Calculations on an O atom (bonded to 3 Ga; 3.32 Å from the defect) at interstitial H (charge -1; as H on metal; nearest metals Ga at 1.5 Å, Ga at 2.5 Å, Ga at 2.8 Å, Ga at 3.2 Å and Ga at 3.4 Å) in amorphous form of Ga2O3 with DFT (r2SCAN) (remark: not checked against measurements; a learned potential made the glass; usually not the lowest form at this charge; without the cell's charged background, about 0.2 eV higher per unit of positive charge; with the core hole its sign may differ) yield an initial-state chemical shift of the O 1s binding energy from its mean in the defect-free film of -0.17 eV and an initial-state O 1s core-level shift (CLS) from the same atom's binding energy in the pristine structure of -0.31 eV. With ωB97M-V/SMD//B3LYP-D4, we obtain for the fourth intermediate in the aqueous cleavage of the Si-O bond of SiF3-OAl(OH)3⁻ (a cluster model of a silicate of Al) by water (helped by H3PO4) (3 further explicit waters, etchant at 1 mol/L, associative path; at this point: adduct) a Wiberg bond index of the Si–O bond to the leaving group of 0.46, a central Si atomic charge (IAO) of 1.93 e and a partial charge on the leaving oxygen from intrinsic atomic orbital analysis of -0.86 e. With DFT (r2SCAN), we obtain for an In atom (neighbours O at 2.10, 2.15, 2.15, 2.18, 2.20 and 2.27 Å; nearest metal In at 3.17 Å; 4.59 Å from the defect) at an O vacancy holding one H (charge 0; as H on metal; the missing O was bonded to 1 In, 2 Ga and 1 Zn; nearest metals Ga at 1.8 Å, In at 1.9 Å, Zn at 2.6 Å, Ga at 2.6 Å and In at 3.6 Å) in a-In–Ga–Zn–O with cation ratio In:Ga:Zn = 1:2:1 (remark: a learned potential made the glass; this form is never the stable one in HSE06) an integrated s spin density within the atom's PAW sphere of 0.003 electrons, a p component of the local spin magnetization in the PAW sphere of 0.002 electrons and an atomic d spin population ρ_d within the PAW radius of 0.001 electrons. With HSE06 at r²SCAN's lattice, we obtain for the B_C–P_Si pair in 4H-carborundum (space group P6_3mc, #186) (4H polytype, charge 0, C3v symmetry, atom: the defect's B, with 1 P and 3 Si as neighbours) a largest wavenumber from the one-atom partial Hessian (rest of the lattice frozen) of 825 cm⁻¹. With DFT (r2SCAN), we obtain for vacancy-mediated In diffusion in RuAl (ruthenium monoaluminide) (space group Pm-3m, #221) (Al-site substitutional–vacancy pair, vacancy also on the Al site) (remark: a structure wasn't relaxed in its final electronic state; in the lowest pair an atom of Ru has filled the Al vacancy and left its own site empty) a Bader charge of In in the lowest-energy configuration of 0.44 e, a magnetic moment of In in the lowest-energy state of 0 Bohr magnetons, a ground-state relaxation volume of 5.2 Å^3, a closest In-Ru contact in the lowest-energy structure of 2.62 angstrom and a closest In-Al contact in the lowest-energy structure of 2.93 angstrom. With PBEsol on HSE06 geometries, we obtain for the Tc_Ge defect in rutile germanium oxide (space group P4_2/mnm, #136) (charge +2, spin 1/2, about D2h symmetry, nucleus: O with 3 Ge at 1.88 to 1.93 Å, 3.33 Å from the atom with the most spin, mean of 4 alike) a Fermi contact hyperfine coupling a_iso of ¹⁷O of -0.71 MHz, an axial component of the ¹⁷O hyperfine tensor, (A∥ − A_iso)/2 of -0.34 MHz, a quadrupolar coupling constant χ of oxygen-17 of 7.66 MHz and a local spin population from Voronoi analysis of 0.001 electrons. Calculations on a recoiling S atom in WS2 (tungsten(IV) sulfide) (2H phase, CN = 3 (W), 150-atom supercell, T = 0 K, r2SCAN+rVV10 lattice parameters, v₀ ∥ [-1 0.24 0.76 0.03], 38° from a bond axis, miss distance 0.9 Å to the S atom 3.0 Å ahead) with r²SCAN molecular dynamics yield a peak kinetic energy of the most energetic secondary recoil for a primary recoil of 6.91 eV of 0.8 eV, a peak kinetic energy of the most energetic secondary recoil for a primary recoil of 9.95 eV of 1.3 eV, a peak kinetic energy of the most energetic secondary recoil for a primary recoil of 11.9 eV of 1.6 eV, a peak kinetic energy of the most energetic secondary recoil for a primary recoil of 14.3 eV of 1.3 eV, a peak kinetic energy of the most energetic secondary recoil for a primary recoil of 17.2 eV of 1.8 eV and a peak kinetic energy of the most energetic secondary recoil for a primary recoil of 18.8 eV of 2.2 eV. With HISS + transition-state theory with r²SCAN prefactors, we obtain for H interstitial in amorphous In-W-Zn-O (In:W:Zn = 3:1:2) (averaged across sites) (remark: a learned potential made the glass; not checked against measurements) a lg(k/s⁻¹) at 100 °C of the lowest-barrier reaction turning metal-bound H into hydroxyl, q = -1 of -1.6, a lg(k/s⁻¹) at 250 °C of the lowest-barrier reaction turning metal-bound H into hydroxyl, q = -1 of 2.6 and a lg(k/s⁻¹) at 400 °C of the lowest-barrier reaction turning metal-bound H into hydroxyl, q = -1 of 4.9.